| compound | symmetry | method | remark | formation energy from the elements [eV per atom] | experiment |
|---|---|---|---|---|---|
| Zr5TiN6 | P-6 | r2SCAN | - | -1.63 | - |
| Mg1 Sr8 | I4/mmm | PBEsol | - | 0.02 | - |
| BaSO$_{4}$ (barium sulfate) | Pnma | optB88-vdW | doubtful: it includes the strain energy of another functional's geometry | -2.40 | formation enthalpy = -1465 kJ/mol (barite, 298 K) |
| Pd5Ag4Zn | P4/mmm | HSE06 | doubtful: it includes the strain energy of another functional's geometry | -0.26 | - |
| Ir6 Mo1 Ta5 | Pm | MS1 | doubtful: it includes the strain energy of another functional's geometry | -0.56 | - |
| Ag2 Ge2 La1 Sr1 | P-3m1 | PBEsol | - | -0.57 | - |
| Ca1 Hf3 N4 | P6$_{3}$/mmc | r²SCAN+SOC | doubtful: it includes the strain energy of another functional's geometry | -1.84 | - |
| Ca3 In1 Ni8 | R3m | r2SCAN | doubtful: it includes the strain energy of another functional's geometry | -0.15 | - |